First-principles data

At the DFT-LDA level, rutile-type TiO2 with 1 La and 1 V substituted on the Ti sublattice per 8-formula-unit cell (lowest-energy configuration found, relaxed to zero stress, space group P1, parent rutile axes with a ≤ b) (remark: not checked against measurements; the rutile cell is partly reconstructed; the cell is polar, so this may be a frozen ferroelectric's response; undoped rutile TiO2 comes out much too soft; includes local shifts around the defects) shows an ionic polarization from formal charges of 16.2 μC/cm². According to DFT-LDA, the perovskite polymorph of KNbO3 ((001) film, biaxial ε_∥ = +2%, SG Amm2, pc axes a ≤ b) (remark: not checked against measurements; the cell is polar, so this may be a frozen ferroelectric's response) has an ionic polarization from formal charges of 28.5 μC/cm². According to DFT-LDA, a perovskite SrTiO3 supercell of 8 formula units with 1 Ti replaced by Mg and another 2 by Ta (lowest-energy configuration found, zero stress, space group P4, pseudocubic axes with a ≤ b ≤ c) (remark: not checked against measurements; the cell is polar, so this may be a frozen ferroelectric's response; omits the quantum motion that keeps real SrTiO3 non-polar; includes local shifts around the defects) has an ionic polarization from formal charges of 4.2 μC/cm². According to DFT-LDA, a (111)-stacked superlattice of perovskite-structured SrTiO3 and CaTiO3 ((m, n) = (2, 2) cation planes, stress σ = 0, SG P-1, pc axes a ≤ b ≤ c) (remark: not checked against measurements; functionals disagree on whether it's polar; omits the quantum motion that keeps real SrTiO3 non-polar) has an ionic polarization from formal charges of 0.0 μC/cm². At the r2SCAN+rVV10 level, anatase TiO2 co-doped with 1 Al and 1 P on Ti sites per 16 formula units (energetically preferred among sampled configurations, mechanically free, P1 structure, axes a ≤ b of the anatase parent cell) (remark: not checked against measurements; the cell is polar, so this may be a frozen ferroelectric's response; includes local shifts around the defects) shows an ionic polarization from formal charges of 9.3 μC/cm². At the DFT-LDA level, perovskite BaTiO3 with 3 Hf for Ti in 8 formula units (one quasi-random cell, stress-free, space group Cm, pseudocubic axes a ≤ b ≤ c) (remark: not checked against measurements; the cell is polar, so this may be a frozen ferroelectric's response; includes local shifts around the defects) shows an ionic polarization from formal charges of 15.2 μC/cm². According to DFT (PBEsol), Sr3Ti2O7 in the Ruddlesden-Popper structure with 4 substitutional Ca on the Sr sublattice per 2-formula-unit cell (lowest arrangement found, stress-free, space group Cmc21, the ideal Ruddlesden-Popper cell's axes a ≤ b) (remark: not checked against measurements; the cell is polar, so this may be a frozen ferroelectric's response; includes local shifts around the defects) has an ionic polarization from formal charges of 15.6 μC/cm². According to DFT-LDA, rutile TiO2 ((100) film strained 50% of the way to the lattice of RuO2, space group Pnn2, the ideal rutile cell's axes) (remark: not checked against measurements; functionals disagree on how polar it is; the cell is polar, so this may be a frozen ferroelectric's response; undoped rutile TiO2 comes out much too soft) has an ionic polarization from formal charges of 9.0 μC/cm². At the DFT (PBEsol) level, anatase TiO2 co-doped with 2 Sc and 1 W on Ti sites per 8 formula units (energetically preferred among sampled configurations, mechanically free, P1 structure, axes a ≤ b of the anatase parent cell) (remark: not checked against measurements; functionals disagree on whether it's polar; the cell is polar, so this may be a frozen ferroelectric's response; includes local shifts around the defects) shows an ionic polarization from formal charges of 3.3 μC/cm². At the DFT (PBEsol) level, perovskite SrTiO3 with 1 Sr replaced by La and 1 Ti by Al in a supercell of 4 formula units (lowest arrangement found, (111) film at +2% biaxial strain, space group P1, pseudocubic axes a ≤ b ≤ c) (remark: not checked against measurements; functionals disagree on how polar it is; for one orientation of the dopants; the cell is polar, so this may be a frozen ferroelectric's response; omits the quantum motion that keeps real SrTiO3 non-polar; includes local shifts around the defects) shows an ionic polarization from formal charges of 8.4 μC/cm². According to r2SCAN+rVV10, perovskite-phase BaTiO3 with Mg occupying 1 of the Ba sites in 8 formula units (unstressed P4mm structure, pseudo-cubic axes ordered a ≤ b ≤ c) (remark: not checked against measurements; the cell is polar, so this may be a frozen ferroelectric's response; includes local shifts around the defects) has an ionic polarization from formal charges of 37.8 μC/cm². At the r2SCAN+rVV10 level, the perovskite polymorph of CaTiO3 ((001) film biaxially strained by -2%, Pm structure, pseudo-cubic cell with a ≤ b) (remark: not checked against measurements; the cell is polar, so this may be a frozen ferroelectric's response) shows an ionic polarization from formal charges of 13.7 μC/cm². According to r2SCAN+rVV10, perovskite-phase SrTiO3 with 1 scandium substituted for titanium and 1 hydrogen interstitial for every 8 formula units (lowest-energy configuration found, zero stress, space group P1, pseudocubic axes with a ≤ b ≤ c) (remark: not checked against measurements; the cell is polar, so this may be a frozen ferroelectric's response; omits the quantum motion that keeps real SrTiO3 non-polar; includes local shifts around the defects) has an ionic polarization from formal charges of 11.4 μC/cm². According to r2SCAN+rVV10, TiO2:Zn,Ta (rutile, 1 Zn_Ti + 2 Ta_Ti in 8 f.u.) (most stable arrangement identified, unstressed, Imm2 (No. 44), ideal rutile frame with a ≤ b) (remark: not checked against measurements; functionals disagree on whether it's polar; the cell is polar, so this may be a frozen ferroelectric's response; undoped rutile TiO2 comes out much too soft; includes local shifts around the defects) has an ionic polarization from formal charges of 4.2 μC/cm². At the r2SCAN+rVV10 level, the 12-formula-unit anatase TiO2 cell containing 2 Y_Ti and 1 oxygen vacancy (V_O) (energetically preferred among sampled configurations, mechanically free, P1 structure, axes a ≤ b of the anatase parent cell) (remark: not checked against measurements; the cell is polar, so this may be a frozen ferroelectric's response; includes local shifts around the defects) shows an ionic polarization from formal charges of 1.5 μC/cm². According to DFT-LDA, the Ruddlesden-Popper phase Sr4Ti3O10 ((001) film at +3% biaxial strain, space group Aea2, the ideal Ruddlesden-Popper cell's axes a ≤ b) (remark: not checked against measurements; the Ruddlesden-Popper cell can't hold tilts that may lower it; the cell is polar, so this may be a frozen ferroelectric's response) has an ionic polarization from formal charges of 22.2 μC/cm². According to DFT (PBEsol), Te-doped rutile TiO2 (1 Te replacing Ti in 8 formula units) (stress-free, space group Cm, the ideal rutile cell's axes a ≤ b) (remark: not checked against measurements; functionals disagree on whether it's polar; the cell is polar, so this may be a frozen ferroelectric's response; undoped rutile TiO2 comes out much too soft; includes local shifts around the defects) has an ionic polarization from formal charges of 1.6 μC/cm². At the r2SCAN+rVV10 level, a rutile TiO2 supercell (8 formula units) with 2 V substituting for Ti and 2 N for O (lowest-energy configuration found, relaxed to zero stress, space group P1, parent rutile axes with a ≤ b) (remark: not checked against measurements; the cell is polar, so this may be a frozen ferroelectric's response; undoped rutile TiO2 comes out much too soft; includes local shifts around the defects) shows an ionic polarization from formal charges of 36.0 μC/cm². At the r2SCAN+rVV10 level, perovskite-phase BaTiO3 with Ca occupying 7 of the Ba sites in 8 formula units (unstressed Pm structure, one quasi-random configuration, a ≤ b ≤ c in pseudocubic notation) (remark: not checked against measurements; the cell is polar, so this may be a frozen ferroelectric's response; includes local shifts around the defects) shows an ionic polarization from formal charges of 30.2 μC/cm². At the r2SCAN+rVV10 level, rutile TiO2 with 1 Si for Ti in 8 formula units ((110) film clamped to the lattice of IrO2, space group Cm, the ideal rutile cell's axes a ≤ b) (remark: not checked against measurements; for one orientation of the dopants; the cell is polar, so this may be a frozen ferroelectric's response; undoped rutile TiO2 comes out much too soft; includes local shifts around the defects) shows an ionic polarization from formal charges of 47.9 μC/cm². At the r2SCAN+rVV10 level, perovskite-phase SrTiO3 with Ca occupying 4 of the Sr sites in 8 formula units (single quasirandom Pm structure, (001) thin film at a biaxial misfit strain of 0%, pseudocubic lattice parameters a ≤ b) (remark: not checked against measurements; the perovskite cell's tilts and polarity may come from its cation order; for one orientation of the dopants; the cell is polar, so this may be a frozen ferroelectric's response; omits the quantum motion that keeps real SrTiO3 non-polar; includes local shifts around the defects) shows an ionic polarization from formal charges of 23.6 μC/cm². According to DFT-LDA, the 16-formula-unit anatase TiO2 cell containing 1 Zn_Ti and 1 oxygen vacancy (V_O) (stress-free Pm cell, most stable ordering found, in the frame of the ideal anatase cell with a ≤ b) (remark: not checked against measurements; the cell is polar, so this may be a frozen ferroelectric's response; includes local shifts around the defects) has an ionic polarization from formal charges of 2.8 μC/cm². At the DFT (PBEsol) level, perovskite-phase SrTiO3 with Ba occupying 1 of the Sr sites in 4 formula units (stress-free, space group Pm, pseudocubic axes a ≤ b ≤ c) (remark: not checked against measurements; a lower form of the perovskite cell exists; the cell is polar, so this may be a frozen ferroelectric's response; omits the quantum motion that keeps real SrTiO3 non-polar; includes local shifts around the defects) shows an ionic polarization from formal charges of 16.3 μC/cm². According to r2SCAN+rVV10, TiO2:Mg,W (rutile, 1 Mg_Ti + 1 W_Ti in 8 f.u.) (lowest-energy configuration found, relaxed to zero stress, space group P1, parent rutile axes with a ≤ b) (remark: not checked against measurements; the cell is polar, so this may be a frozen ferroelectric's response; undoped rutile TiO2 comes out much too soft; includes local shifts around the defects) has an ionic polarization from formal charges of 10.9 μC/cm².